DFT results

Formula & Symmetry & Case & Method & Remark & LTC at 300 K with the defect modelled solely by changes in interatomic force constants [W/mK] \\
\hline
4H-SiC & P63mc & La on C's site, 4H polytype, hexagonal (h) C site, charge +2, 1 unpaired electron, La relaxed off the site, no free-carrier scattering, 1e20 defects/cm³, averaged over directions & PBEsol (partly with r²SCAN force constants) + T-matrix and Boltzmann transport & the same calculation in r2SCAN missed its lab check on dopants that give free carriers; the defect's scattering is probably a little low; leaves out scattering by the defect's spin or reorientation; from a small supercell, whose images affect the defect strongly; sensitive to a small gap between the defect's levels & 147 \\